{"formula": "the reaction Al(C2H5)2(dmap)* → Al(C2H5)2* + dmap* on Al-terminated NiAl(100)", "case": "dmap: 1-dimethylamino-2-propoxide", "xc": "optB88-vdW//rev-vdW-DF2", "remark": "this method puts whole depositions too far uphill", "ΔE of reaction with adsorbates at infinite separation [eV]": -0.17}
{"formula": "(10-10) face of beta-Si₃N₄, initially pristine, after hydrogen adsorption to a coverage of 1.5 atoms per nm²", "case": "cell area 1.32 nm²", "xc": "r²SCAN+rVV10", "Q_Bader (mean, before modification) of surface Si that ends up bonded to 1 added H [e]": 3.12, "mean net atomic charge (Bader) after modification, surface Si with 1 added H neighbors [e]": 3.13, "mean Si–N back-bond length before modification, for back bonds that stay intact, surface Si bonded to 1 of the added H [Å]": 1.644, "final mean length of surviving Si–N back bonds at surface Si coordinated by 1 added H [Å]": 1.731}
{"formula": "zinc blende SiGe", "case": "phosphorus–fluorine complex (P_Ge–Fᵢ), an ordered alloy, charge 0, C3v symmetry, atom: the defect's F, with 1 Si as neighbours", "xc": "r2SCAN", "on-site force constant along the stiffest axis (all other atoms fixed) [eV/Å²]": 11.9, "intermediate principal value of the onsite force-constant tensor Φ_ii (all other atoms clamped) [eV/Å²]": 4.53, "on-site IFC (softest axis, other atoms fixed) [eV/Å²]": 4.52}
{"formula": "α-alumina", "case": "gallium–zirconium complex (Ga_Al–Zr_Al), charge 0, spin 1/2, about C1 symmetry, nucleus: O with 2 Al at 1.82 to 1.86 Å, 1 Ga at 2.07 Å and 1 Zr at 2.19 Å, 2.19 Å from the atom with the most spin", "xc": "r²SCAN on HSE06 geometries", "remark": "this charge is never the stable one", "¹⁷O quadrupole coupling constant [MHz]": 2.78, "atomic spin population (Voronoi partitioning) [electrons]": 0.042}
{"formula": "AlP (F-43m) at a substitutional Ge doping level of 3.8×10²⁰ cm⁻³ (P-site dopant fraction x = 1.56%)", "case": "without spin-orbit coupling, r2SCAN cell size and shape kept as before doping, periodically spaced neutral dopants, local point group 3m", "xc": "LAK on r²SCAN geometries", "remark": "not checked against measurements; another form is close in energy, and other methods may prefer it; the valence band edge is ill-defined", "calculated ε̄_p(maj) − E_V of the in-gap Ge p level, majority spin [eV]": 0.05, "calculated bottom of the majority-spin germanium p level in the gap above the valence band edge [eV]": -0.09, "calculated E_top of the majority-spin Ge p gap level − E_VBM [eV]": 0.19, "occupation of the in-gap majority-spin Ge p state [%]": 100, "fraction of the majority-spin Ge p in-gap state localized on Ge [%]": 26}
{"formula": "dissociation step Mo(HBr)NBr₃(ad) → MoNBr₃(ad) + HBr(ad) on β-Mo₂N(001) with mixed Mo/N termination", "xc": "r²SCAN+rVV10//rev-vdW-DF2", "remark": "the same calculation in rev-vdW-DF2 missed its lab check; the program warned about an electronic state; no saddle was found on the path", "barrier along the proposed path, relative to the adsorbed reactant [eV]": 0.44}
{"formula": "SiH₂CH₃ adsorbed on the Si-terminated (10-12) face of TaSi₂ after preadsorption of 3.9 N(CH₃)₂ species per nm²", "case": "A = 1.53 nm²", "xc": "r²SCAN+rVV10//rev-vdW-DF2", "remark": "the same calculation in rev-vdW-DF2 missed its lab check on clean surfaces; the surface itself rearranges", "ΔE_f (vs. CH₄(g), SiH₄(g), H₂(g)) [eV]": -0.66, "change in adsorbate binding energy from the clean surface (positive = weakened, negative = strengthened) [eV]": 0.24}
{"formula": "N_O in a-InGaZnO₄", "case": "at an O site originally bonded to Ga at 1.92 Å, Zn at 2.00 Å, Ga at 2.11 Å, In at 2.25 Å, Fermi level at the conduction band minimum, against ½N2 and ½O2", "xc": "r2SCAN", "remark": "a learned potential made the glass; not checked against measurements, and a related check on crystals missed; one site in one model; includes a lasting rearrangement of the glass", "formation energy of the defect in the -1 charge state [eV]": 3.91}
{"formula": "the reaction cyclo[C(CHC)CH(O)CHCCH]* → CHCCHCH(O)CCHC* on Rh(100)", "xc": "optB88-vdW//rev-vdW-DF2", "remark": "the same calculation in rev-vdW-DF2 missed its lab check", "forward barrier E_a,fwd, referenced to the adsorbed reactant [eV]": 0.78}
{"formula": "the reaction W(CH3)6* → W(CH3)5* + CH3* on Si-terminated tetragonal WSi2(112) precovered with 14.5 Si per nm²", "case": "1.24 nm² cell", "xc": "rev-vdW-DF2", "remark": "this method missed its lab check on clean surfaces' barriers; the search may have missed a lower arrangement of the layer; it binds differently on the clean surface", "ΔΔE_TS (covered − clean, each vs. gas phase) [eV]": 0.49}
{"formula": "amorphous In-Ga-Zn oxide (In:Ga:Zn = 2:3:1)", "case": "O atom (bonded to 3 In and 1 Zn; 2.88 Å from the defect) at interstitial H (charge -1; as H on metal; nearest metals Ga at 1.9 Å, In at 1.9 Å, Ga at 3.0 Å, Ga at 3.2 Å and Ga at 3.3 Å)", "xc": "HSE06 on r²SCAN geometries", "remark": "such values missed their lab check; a learned potential made the glass; usually not the lowest form at this charge", "electric quadrupole coupling constant C_Q of the O-17 nucleus [MHz]": -3.40}
{"formula": "Si on Hf's site near the interface of HfO2 on Si(001)", "case": "in amorphous HfO₂, 3.1 Å from interface 1 (HfO₂ on the top Si(001) surface), site bonded to 6 O", "xc": "HSE06", "remark": "one site in one model", "M_tot (spin) for charge state 0 [μB]": 0.00, "shortest bond length of the Si atom, to O, charge state 0 [Å]": 1.674, "atomic charge of Si in the intrinsic atomic orbital basis, charge state 0 [e]": 1.67}
{"formula": "Mo (molybdenum)", "sg": "Im-3m", "case": "substitutional-interstitial Si-N pair (Si on the Mo site), 108-site cell, 2.72 Å separation, no common host neighbours, N with 5 Mo neighbours", "xc": "r2SCAN", "shortest N-Mo interatomic distance [Å]": 1.92}
{"formula": "breaking of the Si-Ge bond in a cluster model of SiGe, SiH₂(GeH₃)-GeH₃, on reaction with OH⁻ in the aqueous phase", "case": "1 extra explicit H2O, 1 M etchant, associative mechanism", "xc": "ωB97M-V/C-PCM//B3LYP-D4", "remark": "this method missed its lab check; with so few waters the separated reactants lie too high, so the etchant seems too reactive", "ΔG of the reactant complex vs. separated reactants (25 °C) [kJ mol⁻¹]": 31.7, "activation free energy from the separated reactants to the first transition state (Si–O bond formation) at 25 °C [kJ mol⁻¹]": 23.9, "G(first intermediate, adduct) − G(separated reactants) at 25 °C [kJ mol⁻¹]": -36.5, "Gibbs free energy of TS2 (Si–Ge bond cleavage) relative to the separated reactants at 25 °C [kJ mol⁻¹]": -12.9, "Gibbs energy of the 2nd intermediate with respect to the infinitely separated reactants at 25 °C (bond ruptured, new group attached to the centre) [kJ mol⁻¹]": -44.5, "G_rel of the 3rd TS (H transfer, T = 25 °C, zero at separated reactants) [kJ mol⁻¹]": -28.5}
{"formula": "oxidation of the Si–Si bond in the silicon cluster model SiF₃-SiH₂SiH₃ by HO₂⁻ in aqueous solution", "case": "microsolvated by 3 additional H2O, c(etchant) = 1 mol/L, oxidation in multiple steps", "xc": "LC-ωPBE-D3(BJ)/SMD//B3LYP-D4", "remark": "this method missed its lab check; another path, with a much lower barrier, may be taken instead", "ΔG‡ at 25 °C (maximum rise in G from the reactants or any prior minimum) [kJ mol⁻¹]": 70.8, "log10 of the per-bond transition state theory rate in s⁻¹ at 25 °C in 1 M etchant": 0.4}
{"formula": "zircon-type hafnium silicate", "case": "aluminum–titanium complex (Al_Si–Ti_Hf), charge +2, spin 3/2, about C1 symmetry, nucleus: O with 1 Al at 1.79 Å and 1 Ti at 1.97 Å, 2.81 Å from the atom with the most spin", "xc": "r²SCAN on HSE06 geometries", "remark": "in a test radical the isotropic part was over 25% off the all-electron value", "¹⁷O A_iso [MHz]": -36.1, "¹⁷O dipolar hyperfine coupling T (A∥ = a_iso + 2T) [MHz]": -29.6}
{"formula": "MoN (molybdenum mononitride)", "sg": "Pnma", "case": "cadmium impurity atoms dissolved, Δμ_i ≤ 0 and vacancy E_f ≥ 0 as the only bounds on the rich limits, no limits from other compounds", "xc": "r2SCAN", "remark": "not checked against measurements; the perfect host can distort, which makes this less sure; this route is in doubt", "equilibrium E_a for interstitial diffusion from the ground-state site, Mo-rich [eV]": 10.33, "equilibrium E_a for interstitial diffusion from the ground-state site, N-rich [eV]": 11.36}
{"formula": "B penetration into stepped Ir(211)", "case": "1.4 B/nm², most stable site at depth ≤ 2.15 Å → most stable site at 2.15–4.3 Å depth", "xc": "RPBE on rescaled rev-vdW-DF2 geometries", "remark": "not checked against measurements", "overall activation barrier E_a (not ZPE-corrected) [eV]": 2.27}
{"formula": "amorphous Na2Si2O5", "case": "reaction Si-O + HF → Si-F + H-O of one molecule with one Si-O bond, at one 1.57 Å bond picked for a low transition state, with the attacked Si bonded to 4 O, and the leaving O to 1 Si and 3 Na at angles of 94°, 99° and 127° to the bond", "xc": "PBE0-D3(BJ) on r²SCAN+rVV10 geometries", "remark": "a learned potential made the glass; the attacked bond doesn't fully break", "calculated HOMO–LUMO gap of the product cell at Γ [eV]": 6.01}
{"formula": "shorted MIM capacitor with a wurtzite Al₀.₆₇Sc₀.₃₃N(0001) dielectric and Pt(111) electrodes", "case": "8 cation planes thick, ordered alloy with zigzag chains of the rarer cation, fcc Pt strained to fit the film, abrupt single-domain model, with Sc in place of all the outermost cations at its top interface, polarized away from the top interface, planes counted from the interface that the polarization points away from", "xc": "r²SCAN+rVV10", "remark": "not checked against measurements", "layer-averaged cation Bader charge (cation layer 1) [e]": 1.79, "layer-averaged cation Bader charge (cation layer 2) [e]": 2.23, "layer-averaged cation Bader charge (cation layer 3) [e]": 2.23, "layer-averaged cation Bader charge (cation layer 4) [e]": 2.23, "layer-averaged cation Bader charge (cation layer 5) [e]": 2.23, "layer-averaged cation Bader charge (cation layer 6) [e]": 2.23}
{"formula": "amorphous In-Ga-Zn oxide (In:Ga:Zn = 4:2:3)", "case": "O atom (neighbours In at 2.09 Å (which has 6 O), In at 2.10 Å (5 O), In at 2.22 Å (5 O); 2.62 Å from the defect) at an O vacancy holding one H (charge -1; as H on metal; the missing O was bonded to 3 In and 1 Zn; nearest metals In at 2.0 Å, In at 2.0 Å, Zn at 2.3 Å, In at 2.7 Å and Zn at 3.2 Å)", "xc": "LAK ΔSCF on r²SCAN geometries", "remark": "not checked against measurements; a learned potential made the glass; it may ionize in a larger cell; metals trap two of the electrons, and in HSE06 such forms are almost never as stable as charge +1; without the cell's charged background, about 0.2 eV higher per unit of positive charge", "O 1s XPS binding energy shift vs. the mean over O atoms in the defect-free film [eV]": -1.27}
{"formula": "a bilayer of boron phosphide on MoSSe (S-Mo-Se from the bottom) in AbA Ab stacking", "case": "sites lettered from the bottom, anions in capitals, strained to a common lattice", "xc": "LDA", "remark": "not checked against measurements", "E − E(AbA Bc) [meV per unit cell]": 45.60, "spacing of the atomic planes bounding the van der Waals gap [Å]": 3.607, "ΔV (top vacuum − bottom vacuum) [mV]": 811.7}
{"formula": "bond-switch-generated a-SiO₂ of normal density", "case": "one NO molecule, static geometry at the minimum-energy site of one simulation cell, centre 2.8 Å from the closest atom of the guest-free glass, closest contact N···O = 2.82 Å", "xc": "r²SCAN+rVV10", "remark": "the glass is a bond-switching model; the search can miss sites where the gas takes an electron or reacts", "maximum guest harmonic frequency in the frozen-host approximation [cm^-1]": 1980, "ω_harm of the guest (2nd highest mode, fixed host) [cm^-1]": 130, "3rd largest harmonic wavenumber of the guest species with the host immobilized [cm^-1]": 130, "4th highest harmonic vibrational wavenumber of the guest in the rigid glass [cm^-1]": 110, "5th highest harmonic vibrational wavenumber of the guest in the rigid glass [cm^-1]": 90, "6th highest harmonic vibrational wavenumber of the guest in the rigid glass [cm^-1]": 50}
{"formula": "SiOₓ (amorphous, x = 1.75, cell formula Si₄₀O₇₀)", "case": "reaction Si-O + H2 → Si-H + H-O of one molecule with one Si-O bond, at one 1.65 Å bond picked for a low transition state, with the attacked Si bonded to 3 O and 1 Si, and the leaving O to 2 Si at an angle of 135° to the bond, in the product", "xc": "r²SCAN+rVV10", "remark": "the glass is a bond-switching model", "q_Bader(attacked Si) [e]": 2.45, "q_Bader(leaving O) [e]": -1.48, "Bader effective charge of the attacking H atom from the molecule [e]": -0.64, "QTAIM charge of the transferred H atom [e]": 0.67}
{"formula": "monoclinic gallium oxide", "case": "phosphorus at the oxygen position (P_O), at the O site with 4 Ga neighbors (average distance 2.01 Å), spin moment 1 μB in the +4 charge state and 0 μB in the +3 charge state", "xc": "HSE06", "remark": "it has rearranged away from the named sites; one charge is never the lowest (negative U); the same atoms are lower as another defect; an unsure charge correction", "ΔQ in the one-dimensional configuration coordinate diagram (+4/+3) [amu^½ Å]": 7.19, "largest shift in atomic position between the relaxed +4 and +3 charge states [Å]": 0.78}
{"formula": "aminated m-HfO₂(001) (bridging NH₂: 3.8 nm⁻², bridging OH: 3.8 nm⁻²)", "case": "band of the antisymmetric Hf-O stretch of OH bonded to two Hf (mixed with the antisymmetric Hf-N stretch of NH bonded to three Hf; one mode per cell) at the reacting site after the step N-H* + HfCl4 → N-HfCl3* + HCl, simulation cell of 1.1 nm²", "xc": "r²SCAN+rVV10", "remark": "the product may have lower forms", "average interatomic distance in the bonds that stretch [Å]": 2.072, "bond-projected interatomic force constant in Cartesian coordinates [eV/Å²]": 8.3}
{"formula": "InP (indium phosphide)", "case": "osmium at the indium position (Os_In), charge +1, atom: In with 4 P at 2.55 to 2.64 Å, 4.1 Å from the defect", "xc": "r²SCAN ΔSCF", "remark": "such values missed their lab check, which had only other elements; one k-point can split like atoms by about 0.3 eV", "In 3d core-level binding energy shift from the defect-free crystal [eV]": 0.17, "initial-state term of ΔE_B(In 3d) (defective minus perfect crystal) [eV]": 0.24, "final-state contribution to the In 3d core-level shift relative to the perfect crystal [eV]": -0.07}
{"formula": "RuAl (ruthenium aluminide)", "sg": "Pm-3m", "case": "vacancy-mediated tungsten diffusion, starting pair W_Ru–V_Ru, lowest pair with W at Al's site, elemental or spontaneous-vacancy rich limits, no competing compounds", "xc": "r2SCAN", "remark": "this method missed its lab check; an upper bound; diffusion in real samples may be far faster", "activation energy of diffusion with equilibrium vacancies, Ru-rich [eV]": 3.55, "activation energy of diffusion with equilibrium vacancies, Al-rich [eV]": 2.13}
{"formula": "gaseous C3F3", "case": "name: trifluoropropargyl radical", "xc": "G0W0@ωB97X-D3(BJ)//ωB97X-D3(BJ)", "remark": "not checked against measurements", "ionization energy of occupied level 13, counted from the highest, degenerate levels grouped [eV]": 24.1, "ionization energy of occupied level 14, counted from the highest, degenerate levels grouped [eV]": 26.2, "ionization energy of occupied level 15, counted from the highest, degenerate levels grouped [eV]": 38.8, "ionization energy of occupied level 16, counted from the highest, degenerate levels grouped [eV]": 39.7, "ionization energy of occupied level 17, counted from the highest, degenerate levels grouped [eV]": 40.5}
{"formula": "non-crystalline CaMgSi₂O₆", "case": "reaction Si-O + HF → Si-F + H-O of one molecule with one Si-O bond, site selected as typical, Si–O distance 1.65 Å, first shell of 4 O for the attacked Si and 2 Si for the leaving O, Si–O–Si = 121°", "xc": "rev-vdW-DF2 on r²SCAN+rVV10 geometries", "remark": "the same calculation in r2SCAN+rVV10 missed its lab check on reaction energies; a learned potential made the glass; other bonds change too; the search is unsure in glasses with a metal", "overall reaction energy from the free gas molecule and guest-free glass to the product (negative if downhill) [eV]": 0.42}
{"formula": "amorphous In-Zn oxide (In:Zn = 5:1)", "case": "In atom (neighbours O at 2.06, 2.12, 2.14, 2.16 and 2.17 Å; nearest metal In at 3.19 Å), defect-free, quenched sample 3", "xc": "r²SCAN ΔSCF", "remark": "not checked against measurements; a learned potential made the glass", "In 3d XPS binding energy shift vs. the mean over In atoms in the defect-free film [eV]": -0.11}
{"formula": "reaction Ru(cymene)(tmm)* → Ru(CH2C(CH)CH2)(cymene)* + H* on Ru(0001) precovered with 7.5 CO per nm²", "case": "1.59 nm² cell, cymene: p-cymene, tmm: trimethylenemethane", "xc": "rev-vdW-DF2", "remark": "this method missed its lab check on clean surfaces' barriers; a lower path may have been missed", "forward barrier E_a,fwd, referenced to the adsorbed reactant [eV]": 0.32}